At the HSE06 level, O vacancy with added S near the amorphous Al2O3/amorphous InGaZnO4 interface (6.4 Å deep in a-InGaZnO4, measured from interface 1) (remark: one site in one model; its depth differs with its charge) shows a net spin moment (charge state +2) of 0.00 μB, a length of the S atom's shortest bond, to O (charge state +2) of 1.627 Å and an intrinsic atomic orbital (IAO) charge of the S atom (charge state +2) of -0.01 e.

At the HSE06 level, interstitial H near the interface of nitrided SiO2 on 4H-SiC(11-20) (1.5 Å into the 4H-SiC from interface 2, bonded to 1 N at charge +1, bonded to 2 Si at charge -1) (remark: one site in one model) shows a net spin moment (charge state 0) of 1 μB, a length of the H atom's shortest bond, to C (charge state 0) of 1.07 Å, an intrinsic atomic orbital (IAO) charge of the H atom (charge state 0) of 0.18 e and a largest Hirshfeld spin of one atom, on Si (charge state 0) of 0.59 μB.

At the HSE06-D3(BJ) on r²SCAN+rVV10 geometries level, one Br atom on free-standing monolayer h-BN with a four-atom hole (one N and its three neighbours) whose 6 rim atoms are replaced by O (as landed) shows a net spin moment of 1 μB and a calculated gap between the filled and empty levels at Γ (in a periodic sheet of 68 atoms) of 1.56 eV.

According to HSE06, a regular Si-Si bond with added 2 H near the interface of SiO2 on Si(001) (0.2 Å deep in a-SiO2, measured from interface 2) (remark: one site in one model; the passivant doesn't stay bonded at the defect; the defect moves or rebonds away from this site) has a net spin moment (charge state +1) of 1 μB and a largest Hirshfeld spin of one atom, on Si (charge state +1) of 0.51 μB.

At the HSE06 level, S-decorated O vacancy near the interface of amorphous SiO2 on amorphous InGaZnO4 (interface model 2) (2.3 Å deep in a-InGaZnO4, measured from interface 1) (remark: one site in one model) shows a net spin moment (charge state +2) of 0.00 μB, a length of the S atom's shortest bond, to O (charge state +2) of 1.612 Å and an intrinsic atomic orbital (IAO) charge of the S atom (charge state +2) of 0.19 e.

At the HSE06 level, a silicon vacancy (V_Si) in the vicinity of the Si(001)-Si3N4 interface (site with 4 bonded Si neighbours, 3.8 Å into Si from interface 2) (remark: one site in one model) shows a net spin moment (charge state 0) of 0.00 μB, a shortest distance across the vacancy, Si-Si (charge state 0) of 2.56 Å and a largest Hirshfeld spin of one atom, on Si (charge state 0) of -0.14 μB.

According to HSE06, Ti adatom on free-standing phosphorene (remark: the same atoms are lower as another defect; such sites, shapes and spins missed their lab check) has a net spin moment (charge +1) of 3 μB, a distance from the Ti atom to its nearest neighbour, P (charge +1) of 2.49 Å, a height of the Ti atom above the sheet's outer atomic plane (charge +1) of 1.54 Å, a Bader charge of the Ti atom (charge +1) of 1.11 e, a net spin moment (charge 0) of 2 μB and a distance from the Ti atom to its nearest neighbour, P (charge 0) of 2.42 Å.

At the HSE06 level, extra H atom at an interstitial site near the amorphous Al2O3/amorphous In3GaZn2O8 interface (within amorphous Al2O3, 3.2 Å off interface 1, attached to 1 O in charge state q = +1, to 2 Al and 1 Zn in charge state q = -1) (remark: one site in one model) shows a net spin moment (charge state +1) of 0.00 μB, a length of the H atom's shortest bond, to O (charge state +1) of 0.980 Å and an intrinsic atomic orbital (IAO) charge of the H atom (charge state +1) of 0.39 e.

At the HSE06 level, a Ga dangling bond (backed by three N) with added OH near the interface of SiO2 on the polar faces of GaN (0.7 Å into the GaN from its (0001) gallium-face interface with SiO2 (interface 1)) (remark: one site in one model; the defect moves or rebonds away from this site) shows a net spin moment (charge state +1) of 1 μB and a largest Hirshfeld spin of one atom, on Ga (charge state +1) of 0.50 μB.

At the HSE06 level, substitutional defect (NO)_Te in an unsupported 2H-MoTe2 monolayer (remark: may be a broken-symmetry spin state; such sites, shapes and spins missed their lab check) shows a net spin moment (charge -1) of 0.0 μB.

At the HSE06 level, an O vacancy with one extra N atom near the interface between (001)-oriented bixbyite In2O3 and an amorphous Al2O3 overlayer (1.2 Å deep in a-Al2O3, measured from interface 1) (remark: one site in one model) shows a net spin moment (charge state +3) of 2 μB, a length of the N atom's shortest bond, to O (charge state +3) of 1.25 Å, an intrinsic atomic orbital (IAO) charge of the N atom (charge state +3) of -0.01 e and a largest Hirshfeld spin of one atom, on N (charge state +3) of 1.23 μB.

According to HSE06, a Ga dangling bond (backed by two As and one O) with Si in place of the Ga near the interface of Al2O3 on cation-terminated In0.5Ga0.5As(001) (0.4 Å into the In0.5Ga0.5As from interface 1, its upper cation-terminated (001) face against Al2O3) (remark: one site in one model) has a net spin moment (charge state 0) of 0.00 μB, a length of the Si atom's shortest bond, to O (charge state 0) of 1.699 Å and an intrinsic atomic orbital (IAO) charge of the Si atom (charge state 0) of 0.54 e.

At the HSE06+D3(BJ) level, an O DB with two Hf back bonds near the amorphous HfO2/monolayer MoS2 interface (1.2 Å deep in a-HfO2, measured from interface 1) (remark: one site in one model) shows a net spin moment (charge state 0) of 1 μB, a length of the O atom's shortest bond, to Hf (charge state 0) of 2.077 Å, an intrinsic atomic orbital (IAO) charge of the O atom (charge state 0) of -0.52 e and a largest Hirshfeld spin of one atom, on O (charge state 0) of 0.71 μB.

At the HSE06 level, interstitial O near the interface of amorphous HfO2 on amorphous InGaZnO4 (1.4 Å into the amorphous InGaZnO4 from interface 1, bonded to 1 O at charge +2, bonded to 1 Ga + 3 Zn at charge -2) (remark: one site in one model; the defect moves or rebonds away from this site) shows a net spin moment (charge state 0) of 0.00 μB, a length of the O atom's shortest bond, to Ga (charge state 0) of 1.837 Å and an intrinsic atomic orbital (IAO) charge of the O atom (charge state 0) of -1.10 e.

According to HSE06, O vacancy with added H near the amorphous HfO2/amorphous SiO2 interface (0.3 Å deep in a-HfO2, measured from interface 1) (remark: one site in one model; its depth differs with its charge) has a net spin moment (charge state -1) of 0.00 μB, a length of the H atom's shortest bond, to Hf (charge state -1) of 1.974 Å and an intrinsic atomic orbital (IAO) charge of the H atom (charge state -1) of -0.27 e.

At the HSE06 level, a Si dangling bond (backed by two Ge and one Si) with added CH3 near the interface of HfO2/SiO2 on Si0.75Ge0.25(001) strained to Si (d = 0.6 Å from interface 4 into Si0.75Ge0.25, lower Si0.75Ge0.25(001)/SiO2 interface) (remark: one site in one model) shows a net spin moment (charge state 0) of 0.00 μB.